rhombohedral MgCd4S3Te2 (R3m)
functional: DFT-PBEsol
formation energy: -0.57 eV/atom